Al(CH3)3 on Al/Co-terminated CoAl(110) with 6.6 preadsorbed CH3 per nm², 0.91 nm² cell by r2SCAN+rVV10//rev-vdW-DF2 (remark: the same calculation in rev-vdW-DF2 missed its lab check on clean surfaces; the slab's lower magnetic state isn't used) => E_ads (negative if bound) -0.56 eV
Co(acac)3 adsorbed on Si-terminated CoSi2(111) precovered with 4.0 Si per nm², 1.49 nm² cell, acac: acetylacetonate by RPBE//rev-vdW-DF2 (remark: the same calculation in rev-vdW-DF2 missed its lab check on clean surfaces) => E_ads (negative if bound) 0.53 eV, adsorption energy penalty vs. the clean surface (positive = weaker binding) -1.01 eV
hexafluoroacetylacetone (enol) adsorbed on bare Ti(0001), coverage 0.84 per nm², intact by r2SCAN+rVV10 (remark: this method missed its lab check; the slab's magnetism is unchecked; the slab's magnetism is probably much exaggerated; at best metastable, as a reacted form is lower in r2SCAN+rVV10) => adsorption energy E_ads (negative = exothermic) -5.54 eV
bare m-HfO2(-111) with adsorbed CH2F2, coverage 0.76 per nm², intact by r2SCAN+rVV10 (remark: not checked against measurements) => adsorption energy E_ads (negative = exothermic) -0.88 eV
cyclo[CH2CH2CH2CHCH] surface species on rhodium (100) by optB88-vdW//rev-vdW-DF2 (remark: the same calculation in rev-vdW-DF2 missed its lab check) => E_ads (negative if bound) -1.51 eV, formation energy relative to CH4(g) and H2(g) 3.29 eV
Ru(chd)(CO)3 adsorbed on Ru(10-15) precovered with 11.8 H per nm², 1.69 nm² cell, chd: 1,3-cyclohexadiene by r2SCAN+rVV10//rev-vdW-DF2 (remark: the same calculation in rev-vdW-DF2 missed its lab check on clean surfaces; an adsorbed state may be short-lived) => E_ads (negative if bound) -2.88 eV
c-CH(SiI3)CHCHCHCH on Ti5Si3(0001) with mixed Si/Ti termination by rev-vdW-DF2 (remark: this method missed its lab check; the program warned about an electronic state; some starts fell apart, so it may be short-lived) => E_ads (negative if bound) -2.50 eV, ΔE_form (ref. HI(g), SiH4(g), CH4(g), H2(g)) 1.31 eV
InMe3 adsorbed on hydroxylated MgO(111), with 13.1 bridging OH per nm², coverage 1.09 per nm², intact by HSE06-D3//r2SCAN+rVV10 (remark: not checked against measurements) => adsorption energy E_ads (negative = exothermic) -1.34 eV
AlEt3 adsorbed on bare AlN(10-10), coverage 1.08 per nm², intact by HSE06-D3//r2SCAN+rVV10 (remark: not checked against measurements; partly dissociated, with a bond stretched by over 18%; counts from the monomer, though the vapour can be largely dimers; at best metastable, as a reacted form is lower in r2SCAN+rVV10) => adsorption energy E_ads (negative = exothermic) -3.88 eV
SiH3(NiPr2) adsorbed at the hydroxylated (111) facet of bixbyite-structured In2O3 bearing 3.4 bridging OH groups per nm², coverage 0.56 per nm², intact by rev-vdW-DF2//r2SCAN+rVV10 (remark: not checked against measurements; at best metastable, as a reacted form is lower in r2SCAN+rVV10; a bond of the surface opens) => adsorption energy E_ads (negative = exothermic) -0.75 eV
HNMe2 adsorbed on Si(100)-(2×1), with one Br on each dimer atom, coverage 0.85 per nm², intact by rev-vdW-DF2//r2SCAN+rVV10 (remark: not checked against measurements) => adsorption energy E_ads (negative = exothermic) -0.27 eV
Ni(tmeda)Cl2 adsorbed on Al-terminated NiAl(100), tmeda: tetramethylethylenediamine by rev-vdW-DF2 (remark: this method missed its lab check; some starts fell apart, so it may be short-lived) => E_ads (negative if bound) -5.21 eV, formation energy referenced to solid Ni and gas-phase CH4, NH3, HCl and H2 -0.11 eV
SiHCl3 on Co/Si-terminated CoSi(100) + 3.2 Me-amd/nm² precoverage, 1.56 nm² cell, Me-amd: N,N'-dimethylacetamidinate by RPBE//rev-vdW-DF2 (remark: the same calculation in rev-vdW-DF2 missed its lab check on clean surfaces; the layer has a lower arrangement that the search missed) => E_ads (negative if bound) 0.05 eV
CHF3 adsorbed on GaN(0001), with OH on three in four of the top Ga atoms and H2O on the rest, coverage 0.95 per nm², intact by ωB97M-V//r2SCAN+rVV10 (remark: not checked against measurements; the slab has an unscreened polarization field; the surface is metastable, as it has a lower form) => adsorption energy E_ads (negative = exothermic) -0.32 eV
BCl3 adsorbed on α-cristobalite SiO2(101) with 4.9 OCH3 per nm², coverage 0.61 per nm², intact by HSE06-D3//r2SCAN+rVV10 (remark: not checked against measurements; distant slab atoms move, so it may depend on the cell's size; at best metastable, as a reacted form is lower in r2SCAN+rVV10) => adsorption energy E_ads (negative = exothermic) -0.62 eV
OH adsorbed on GaAs(110), with one OH on each top Ga and one H on each top As, coverage 0.74 per nm², intact by r2SCAN+rVV10 (remark: not checked against measurements; the surface is metastable, as it has a lower form; at best metastable, as a reacted form is lower in r2SCAN+rVV10; a bond of the surface opens) => adsorption energy E_ads (negative = exothermic) -1.81 eV